Q: What does r²SCAN+rVV10 give for C₁₆H₂₀Cl₂N₄O₄ (C2)?
A: The Cl-site V_zz is 4.07 ×10²¹ V/m², the electric field gradient asymmetry η at the chlorine nucleus is 0.95, the modulus of the chlorine nuclear quadrupole coupling e²Qq/h is 8.04 MHz and the highest nuclear quadrupole resonance frequency of chlorine is 4.59 MHz.

Q: What does r²SCAN give for intermetallic Au₃Zn₂Al (Cmmm)?
A: The N(E_F) with SOC is 0.21 per eV per atom.

Q: What does r²SCAN+rVV10 give for ScHf3Te8 (R-3m)?
A: The ħω_p (intraband, unscreened) is 2.57 eV, the minimum Drude plasma frequency over polarization directions is 1.73 eV, the lowest plasmon energy ħω_pl is 16.98 eV, the negative of the ratio of the real to the imaginary part of the permittivity at 633 nm is 0.04, the total solar absorptance of an opaque surface is 61 % and the luminous transmittance of a 10 nm thick film is 48 %.

Q: What does r²SCAN+rVV10 give for potassium holmium bismuth selenide (K₃HoBi₂Se₆) (C2/m)?
A: The number of electrons in occupied 4p states per Se atom is 4.9 and the DOS-weighted average of E − E_VBM over occupied Se 4p states is -1.57 eV.

Task: estimate the r²SCAN shifted to the HSE06 gap result for praseodymium tin sulfide (Pr₂SnS₅) (Pbam) (remark: 4f levels left out).
Answer: computed E_onset − E_g 0.17 eV, photon energy at which the direct absorption coefficient reaches 10 μm⁻¹ 2.39 eV, α at 589 nm (direct transitions only) 5.4 per μm and theoretical maximum power conversion efficiency of a 0.5 μm thick solar cell from direct absorption 15.5 %

Q: What does r²SCAN give for intermetallic Ti₃Mn₂ (P4/mmm)?
A: The volume per atom is 14.4 A^3/atom.

Q: What does HSE06 give for bismuth mercury iodide (BiHgI) (C2/m)?
A: The computed bandgap energy is 0.82 eV.

Q: What does r²SCAN give for intermetallic Ho₅Tl₃ (I4/mcm)?
A: The distance between nearest thallium atoms is 3.04 Å and the shortest Ho–Tl distance is 3.10 Å.